First-principles data

polar orthorhombic (Pca21) Hf0.5Zr0.5O2 with Ga on 12.5% of the cation sites and compensating vacancies on 3.12% of the O sites, clamped to the polar phase's (111) plane at +2% biaxial strain, in its own lowest orientation, one quasi-random Hf14Zr14Ga4O62 cell by DFT-LDA (remark: not checked against measurements; the best-oriented polar phase is strongly distorted) => shortest edge of the pseudocubic cell 5.003 Å, middle edge of the pseudocubic cell 5.063 Å, longest edge of the pseudocubic cell 5.215 Å
antipolar Pbca phase of Hf0.5Zr0.5O2 with La and P substituted on 6.25% and 6.25% of the cation sites, respectively, no applied stress, one SQS realization with cell contents Hf14Zr14La2P2O64 by r2SCAN meta-GGA (remark: not checked against measurements) => shortest edge of the pseudocubic cell 5.125 Å, middle edge of the pseudocubic cell 5.139 Å, longest edge of the pseudocubic cell 5.271 Å
Be:HfO2 in the non-polar Pbcn phase, with Be on 3.12% of cation sites and compensating V_O on 1.56% of O sites, Hf31BeO63 SQS supercell, one configuration, matched to the polar phase's (001) plane at 0% biaxial strain, own lowest-energy orientation by r2SCAN+rVV10 (remark: not checked against measurements) => shortest edge of the pseudocubic cell 5.032 Å, middle edge of the pseudocubic cell 5.232 Å, longest edge of the pseudocubic cell 5.577 Å
antipolar orthorhombic (Pbca) ZrO2 with La on 6.25% of the cation sites and compensating vacancies on 1.56% of the O sites, clamped to the polar phase's (001) plane at +2% biaxial strain, in its own lowest orientation, one quasi-random Zr30La2O63 cell by r2SCAN+rVV10 (remark: not checked against measurements) => shortest edge of the pseudocubic cell 4.985 Å, middle edge of the pseudocubic cell 5.188 Å, longest edge of the pseudocubic cell 5.406 Å